{"compound": "o-hafnium oxide", "space_group": "Pca2₁", "system": "interstitial H atom neighboring a Ti dopant on a Hf site (Hᵢ–Ti_Hf), charge 0, spin 1/2, about C1 symmetry, nucleus: O with 1 Ti at 2.09 Å and 3 Hf at 2.11 to 2.21 Å, 2.09 Å from the atom with the most spin", "method": "DFT-HSE06", "remark": "the electron may be partly the host's own", "isotropic part of the ¹⁷O hyperfine tensor [MHz]": 2.54, "uniaxial hyperfine constant b of the oxygen-17 nucleus (A∥ = a + 2b) [MHz]": -1.61, "¹⁷O nuclear quadrupole coupling e²Qq/h [MHz]": -1.37, "EFG asymmetry parameter η": 0.42, "site spin magnetisation (Voronoi-cell integration) [electrons]": 0.007, "PAW-sphere p spin population of the atom [electrons]": -0.003}